rVV10 gives HfSeTe (space group No. 8) a near-Fermi-level density of states (DOS, window half-width ≈ 0.4 eV) of 0.226 states/eV per atom.
r²SCAN gives Y incorporated on the Sr sublattice in ordered Sr0.5Ca0.5Bi3 (space group No. 123) (1 in every 4 substituted) a length of lattice vector a of 4.955 angstrom, a lattice parameter c of 10.20 angstrom, an average distance from the impurity site to the 12 nearest atoms of 3.478 angstrom and a relative change in volume per atom of -0.586 %.
r2SCAN+rVV10 predicts that a neutral Zn-on-Sc antisite (5-fold site) in Sc2Zn2O5 (space group No. 160) (pure-element reservoirs, 36-atom supercell) has a defect formation enthalpy ΔHf of 6.3 eV.
optPBE-vdW predicts that a neutral Zn self-interstitial in La2Ru2Zn (space group No. 12) (pure-element reservoirs, 30-atom supercell) (remark: doubtful: it includes the strain energy of another functional's geometry) has a defect formation enthalpy ΔHf of 1.8 eV.
HSE gives RbHgBr3(001) (space group No. 12) (thickness t = 5.1 Å) a surface energy γ of 0.0 J m-2.
GGA-PBEsol gives YZrN2 (space group No. 123) a near-Fermi-level density of states (DOS, window half-width ≈ 0.2 eV) of 0.228 states/eV per atom, a ⟨vF⟩ of 8.786 10⁵ m/s, a modulus of rigidity (Hill average) of 157.5 GPa, a polycrystalline Young's modulus (Hill) of 381.0 GPa, an elastic modulus C11 of 413.2 GPa and an elastic modulus C12 of 147.0 GPa.
HISS predicts that Ca4In2O(001) (space group No. 141) (thickness t = 20.5 Å) has a theoretical bandgap of 0.0 eV.
HSE gives Ni2Ga2Al(11-20) (space group No. 164) (thickness t = 6.0 Å) a theoretical bandgap of 0.0 eV.
optB88-vdW predicts that a (110) film of BaZn (thickness of about 11 Å, with substitution of the outermost Ba by La) has a near-Fermi-level density of states (DOS, window half-width ≈ 0.2 eV) of 0.870 states/eV per atom.
GGA-PBEsol gives K2CoF6 (space group No. 225) (remark: doubtful) a ΔHf of -2.3 eV/atom.
r2SCAN+SOC gives the (110) surface of MgTiAu4 (space group P4/mmm) (9.6 Å film) (remark: doubtful: it includes the strain energy of another functional's geometry) a surface energy γ of 1.1 J m-2.
PET-MAD-S 1.6 (machine-learned potential) predicts that a neutral missing Au atom in YRhAu2 (space group No. 123) (pure-element reservoirs, 32-atom supercell) has a defect formation enthalpy ΔHf of 1.5 eV.
r2SCAN+D3(BJ) gives a sheet of InGeS3 (space group No. 12) (1-layer) a cleaving energy of 0.3 J m-2.
r2SCAN+D3(BJ) predicts that beta-vanadia has a hole conductivity effective mass (directional harmonic mean) of 2.352 mₑ.
r²SCAN predicts that Mg incorporated on the Zn sublattice (site 1 of 2) in SrZn3 (space group No. 59) (Mg doping level: 8.33%) has a near-Fermi-level density of states (DOS, window half-width ≈ 0.4 eV) of 0.453 states/eV per atom.
HSE gives a neutral missing Br atom (next to 3 V) in V2MnBr6 (space group No. 12) (calculated in a cell of 27 atoms) (remark: not the ground state) a theoretical maximum gap around the Fermi energy of 2.115 eV, a theoretical occupied-unoccupied gap of 2.115 eV, a net magnetic moment of the simulation cell (spin only) of 34 μ_B and a largest local spin magnetic moment μ_spin of 4.669 μ_B.
HSE gives ordered Na0.25Li0.75TiIrSn (space group No. 215) a strong-absorption onset (α = 10 μm⁻¹) of 2.211 eV, a R at 589 nm of 45.13 %, a refractive index at 589 nm of 5.091, an optical extinction coefficient at a wavelength of 589 nm of 0.116, a refractive index at 193 nm of 2.067 and an optical extinction coefficient at a wavelength of 193 nm of 2.747.
SevenNet-0 (machine-learned potential) predicts that ordered In0.5Ga0.5BAs2 (space group No. 1) has a lowest q = 0 optical phonon frequency ν_opt (minus sign if imaginary) of 40.93 1/cm.
HSE12 gives a neutral As-on-Al antisite (site 2 of 2) in GaAl2BAs4 (space group No. 160) (calculated in a cell of 32 atoms) a net magnetic moment of the simulation cell (spin only) of 0.014 μ_B and a largest local spin magnetic moment μ_spin of 0.005 μ_B.
r²SCAN gives Pd2Rh2Ni (space group No. 8) a D_calc of 11.40 g/cm³, an average nearest-neighbor distance of 2.650 angstrom, a length of lattice vector a of 8.527 angstrom, a b lattice parameter of 3.795 angstrom, a lattice parameter c of 6.035 angstrom and an angle β between the conventional lattice vectors a and c of 134.6 °.
OFR2 predicts that Co substituting for Ge in orthorhombic MgGeN2 (space group Pna21) (1 in 8) has a net magnetic moment of the simulation cell (spin only) of 3 μ_B and a largest local spin magnetic moment μ_spin of 2.004 μ_B.
HSE predicts that a (110) film of TaMn (≈13-Å-thick layer) has a work function of 4.8 eV.
PET-OMat-S (machine-learned potential) predicts that Ga4NPAs2(100) (space group No. 121) (thickness t = 13.3 Å) has a surface energy γ of 1.0 J m-2.
HSE gives Sb substituting for S in NaHS (space group R3m) (1 in 12) (remark: doubtful: it includes the strain energy of another functional's geometry) a substitution energy of 3.4 eV.